DFT results

compound; symmetry; system; method; remark; result; experimental value
BaCaZr2O6; Amm2; -; rigid-ion Morse (force field); -; lowest optical phonon at the zone centre (negative if imaginary) -67.90 cm⁻¹; -
delta-WN; P-6m2; -; PET-OMAD-S (machine-learned potential); -; lowest optical phonon at the zone centre (negative if imaginary) 465.4 cm⁻¹; -
Mg₂BeZn₃Te₆; P3m1, no. 156; -; PET-MAD-S 1.6 (machine-learned potential); -; lowest optical phonon at the zone centre (negative if imaginary) 22.80 cm⁻¹; -
tetragonal rutile SnO₂; -; under uniaxial strain of -1% in the [001] direction; DFT (LDA); -; lowest optical phonon at the zone centre (negative if imaginary) 37.56 cm⁻¹; -
spinel ZnCr₂S₄; Fd3̄m, no. 227; uniaxial strain ∥ [001]: -1.5%, transverse dimensions constant; PET-OMat-S (machine-learned potential); -; lowest optical phonon at the zone centre (negative if imaginary) 119.0 cm⁻¹; -
ZrO₂; P4₂/nmc, no. 137; under biaxial strain of -1.5% in the (001) plane; DFT (PBE); -; "lowest optical phonon at the zone centre (negative if imaginary) 103.4 cm⁻¹; mean electronic relative permittivity 5.463; long-wavelength refractive index (mean over directions) 2.337; birefringence (extraordinary less ordinary index) -0.121"; "ZrO2 (tetragonal, P42/nmc): refractive index = 2.05 (film, visible region, approximate); unstrained ZrO2 (baddeleyite, P21/c): size of the birefringence = 0.07 (single crystal, at 589 nm); unstrained ZrO2 (tetragonal, P42/nmc): electronic permittivity = 4.9 (orientation average)"
LaCaAlTiO₆; F4̄3m, no. 216; -; SevenNet-0 (machine-learned potential); -; lowest optical phonon at the zone centre (negative if imaginary) -169.0 cm⁻¹; -
CaMnSb₂; I4/mmm, no. 139; -; DFT (PBE); not the ground state; lowest optical phonon at the zone centre (negative if imaginary) -60.78 cm⁻¹; -
YSc2InN4; I-4m2; -; PET-OMAD-S (machine-learned potential); -; lowest optical phonon at the zone centre (negative if imaginary) 131.0 cm⁻¹; -
Mn₃Co₂NiGe₆; Cmmm, no. 65; -; PET-OMat-S (machine-learned potential); -; lowest optical phonon at the zone centre (negative if imaginary) -79.18 cm⁻¹; -
Mg3Zr2O7; Cmc21; -; rigid-ion Morse (force field); -; lowest optical phonon at the zone centre (negative if imaginary) -25.00 cm⁻¹; -
YSc₂GaN₄; I4/mmm, no. 139; -; DFT (PBEsol); -; lowest optical phonon at the zone centre (negative if imaginary) -153.7 cm⁻¹; -
Mg10TlAs; Amm2; -; SevenNet-l3i5 (machine-learned potential); doubtful: it relaxed to a cell whose proportions differ from the given one's by over 8%; lowest optical phonon at the zone centre (negative if imaginary) 35.89 cm⁻¹; -
LiCuI₂; P4/mmm, no. 123; -; SevenNet-l3i5 (machine-learned potential); -; lowest optical phonon at the zone centre (negative if imaginary) -49.07 cm⁻¹; -
B3NPAs; P3m1; -; SevenNet-l3i5 (machine-learned potential); -; lowest optical phonon at the zone centre (negative if imaginary) -377.9 cm⁻¹; -
Sr₂AlNbO₆; P4/mmm, no. 123; -; DFT (PBEsol); -; lowest optical phonon at the zone centre (negative if imaginary) -64.59 cm⁻¹; -
BAs; P6̄m2, no. 187; -; rev-vdW-DF2; -; lowest optical phonon at the zone centre (negative if imaginary) 28.46 cm⁻¹; -
In₄AsN₃; P4̄3m, no. 215; under uniaxial strain of +2.25% in the [111] direction; DFT (PBE); -; lowest optical phonon at the zone centre (negative if imaginary) 82.18 cm⁻¹; -
ordered Mg₀.₂₅Zn₀.₇₅O; P3m1, no. 156; under uniaxial strain of +3% in the [0001] direction; DFT (PBEsol); -; lowest optical phonon at the zone centre (negative if imaginary) 75.25 cm⁻¹; -
ordered ZnS₀.₄Se₀.₂Te₀.₄; I4̄m2, no. 119; -; DFT (PBE); -; lowest optical phonon at the zone centre (negative if imaginary) 39.87 cm⁻¹; -
SrIn₂As₂; P6₃/mmc, no. 194; -; DFT (r2SCAN); -; lowest optical phonon at the zone centre (negative if imaginary) 32.51 cm⁻¹; -
ordered Sc₀.₄In₀.₂Ga₀.₄N; Immm, no. 71; -; PET-MAD-S 1.6 (machine-learned potential); -; lowest optical phonon at the zone centre (negative if imaginary) -237.1 cm⁻¹; -
CaGa₆; Pm3̄m, no. 221; -; DFT (PBEsol); -; lowest optical phonon at the zone centre (negative if imaginary) -89.41 cm⁻¹; -
wurtzite GaSb; -; under uniaxial strain of +1.2% in the [112̄0] direction; PBE+D3; -; lowest optical phonon at the zone centre (negative if imaginary) 75.91 cm⁻¹; -
W₂MoSi₆; C222, no. 21; -; DFT (PBE); -; lowest optical phonon at the zone centre (negative if imaginary) 152.7 cm⁻¹; -
TiO₂; P3₂21, no. 154; -; DFT (PBE); -; "lowest optical phonon at the zone centre (negative if imaginary) 21.40 cm⁻¹; mean electronic relative permittivity 3.657; long-wavelength refractive index (mean over directions) 1.912; birefringence (extraordinary less ordinary index) 0.036"; "TiO2 (anatase, I41/amd): refractive index = 2.6 (at 589 nm, single value); TiO2 (rutile, P42/mnm): electronic permittivity = 7 (single crystal, direction not clearly stated), size of the birefringence = 0.287 (mean value)"
Hf₃InN₄; Pm3̄m, no. 221; -; PET-OMat-S (machine-learned potential); -; lowest optical phonon at the zone centre (negative if imaginary) 121.2 cm⁻¹; -
NaCuSe; P4/nmm; -; DFT (PBE); -; lowest optical phonon at the zone centre (negative if imaginary) 44.78 cm⁻¹; -
ZrSe₂; -; 2D sheet; DFT (PBE); -; lowest optical phonon at the zone centre (negative if imaginary) 95.19 cm⁻¹; -
Na₂SiO₃; Cmc2₁, no. 36; under biaxial strain of +1% in the (010) plane; DFT (PBEsol); -; "lowest optical phonon at the zone centre (negative if imaginary) 135.9 cm⁻¹; mean electronic relative permittivity 2.451; long-wavelength refractive index (mean over directions) 1.566"; unstrained Na2SiO3 (orthorhombic, Cmc21): refractive index = 1.52 (single listed value)
cubic WO₃; -; (001) plane strained biaxially by +2.4%, remaining dimensions unchanged; DFT (r2SCAN); -; lowest optical phonon at the zone centre (negative if imaginary) -383.6 cm⁻¹; -
ordered In₀.₇₅Al₀.₂₅N; Cmmm, no. 65; -; PET-MAD-S 1.6 (machine-learned potential); -; lowest optical phonon at the zone centre (negative if imaginary) 65.53 cm⁻¹; -